Computed values

Calculations on a surface Ni atom (bonded to 4 Si, and to Si of the adsorbate; level with the adsorbate-free surface's top heavy atom) beside reacted SiCl2 (split into ClSi (on Ni and Si) and Cl (on Si)) on NiSi(010) (clean surface, Pnma indexing, b = shortest axis) (adsorbed at an areal density of 0.89/nm²) with PBEsol ΔSCF on r2SCAN+rVV10 geometries (remark: its lab check passed, but had no case like this; the thin slab distorts; the surface is metastable, as it has a lower form; other products may be lower) yield a Ni 2p3/2 chemical shift referenced to the substrate's own Ni 2p3/2 line of -0.43 eV.
Calculations on a Ni atom (bonded to 4 C, and to Al and 2 Ru of the surface) of intact adsorbed NiCp2 on clean RuAl(110) (adsorbed at an areal density of 1.00/nm²) with PBEsol ΔSCF on r2SCAN+rVV10 geometries (remark: not checked against measurements; partly dissociated, with a bond stretched by over 18%; less sure for a transition metal in a compound) yield a XPS chemical shift of Ni 2p3/2 vs. Ni bonded to 4 C in Ni(CO)4(g) (adsorbate-free surface work function added) of -4.56 eV.